Simulation summary

triclinic C<sub>12</sub>H<sub>16</sub>Cl<sub>4</sub>N<sub>2</sub>O<sub>6</sub>Pt (space group P-1), at a pressure of 2 GPa by HISS → calculated band-gap energy 3.11 eV